Calculations on HfZr2Ni4Ge2Si2 in #71 with r2SCAN yield an elastic Debye temperature of 489.2 K.
With HSE06, we obtain for C10H10Br2N2Pd in #12 (ε_biax = -2% in the (100) plane) a theoretical smallest direct gap of 3.673 eV.